DFT results

According to PBEsol ΔSCF on r2SCAN geometries, the Liᵢ-C_Si complex in low quartz (silicon(IV) oxide) (charge -1, atom: C with 2 O at 1.33 to 1.36 Å, part of the defect) (remark: such values missed their lab check) has a C 1s XPS chemical shift vs. C on the Si site (q = 0) of -5.54 eV.